| formula | symmetry | system | functional | result |
|---|---|---|---|---|
| InAlO3 | R-3c, rhombohedral | - | HSE06@PBE | calculated direct band gap 3.708 eV |
| TiCoRu3Si10 | R3m, rhombohedral | - | PET-OMat-S (machine-learned potential) | enthalpy of formation -0.32 eV per atom |
| GaB2N2P | P3m1, trigonal | on the lattice of AlB2N2P | DFT (PBEsol) | single-crystal elastic constant C13 106.4 GPa; single-crystal elastic constant C33 578.1 GPa; single-crystal elastic constant C44 135.0 GPa; Poisson's ratio (Hill) 0.259; polycrystalline longitudinal sound velocity 9.693 km/s; transverse sound velocity vt of the polycrystalline aggregate 5.529 km/s |
| V3Sb2 | R-3m, rhombohedral | -1% biaxial strain in the (0001) plane | MACE-MPA-0 (machine-learned potential) | mean atomic volume 17.7 A^3/atom |